Computed values

We ran HSE06 hybrid DFT on N substituting for O (site 2 of 5) in SiO2 in Cmc21 (1 in 16) and found that its ΔE_sub is 5.36 eV.
When Ge on the Co site in C15 TiCo₂ (1 in every 16 substituted) is calculated with r2SCAN meta-GGA, the ΔE_sub is -1.06 eV.
When P on the S site (site 4 of 6) in ScSb₃S₆ in P2₁/m (1 in every 24 substituted) is calculated with HSE06+D3(BJ), the ΔE_sub is 2.30 eV.
When Zn substituting for Ga (site 1 of 4) in Ga2AlAsSb2 in Pm (1 in 8) is calculated with BEEF-vdW (remark: doubtful: it includes the strain energy of another functional's geometry), the ΔE_sub is 0.48 eV.
We ran DFT (PBEsol) on Ge on the Ga site in BaZn₃Ga₄ in P4/mmm (1 in every 16 substituted) and found that its ΔE_sub is 0.01 eV.
When Pb on the In site (next to 1 As and 3 P) in In₂GaP₂As in Cm (1 in every 12 substituted) is calculated with PET-OMat-S+D3(BJ) (machine-learned potential), the ΔE_sub is 1.25 eV.
When Se on the P site (next to 3 Pd) in La₂PtPdP₂ in P-6m2 (1 in every 8 substituted) is calculated with HSE06 hybrid DFT, the ΔE_sub is -0.13 eV.
When Li on the Cu site in chalcopyrite CuAlTe₂ (1 in every 8 substituted) is calculated with DFT (PBEsol), the ΔE_sub is -1.34 eV.